Calculated properties

orthorhombic YMnGa4 (space group #63) by DFT-r2SCAN => occupation n_4d per Y atom 2.2, normalized first moment of the occupied Y 4d projected density of states about E_F -2.68 eV, occupation n_3d per Mn atom 5.7, normalized first moment of the occupied Mn 3d projected density of states about E_F -2.85 eV, occupation n_4s per Ga atom 1.1, normalized first moment of the occupied Ga 4s projected density of states about E_F -6.43 eV
tetragonal La2AuGa (space group #123) by DFT-r2SCAN => occupation n_4s per Ga atom 1.2, normalized first moment of the occupied Ga 4s projected density of states about E_F -5.89 eV, occupation n_4p per Ga atom 2.0, normalized first moment of the occupied Ga 4p projected density of states about E_F -1.38 eV
cubic Zr6PdGa (space group #200) by DFT-r2SCAN => occupation n_4p per Ga atom 2.5, normalized first moment of the occupied Ga 4p projected density of states about E_F -2.19 eV
trigonal BaSrAg2As2 (space group #164) by r2SCAN+rVV10 => occupation n_4p per As atom 4.6, centroid of the occupied As 4p PDOS (E_VBM = 0) -2.58 eV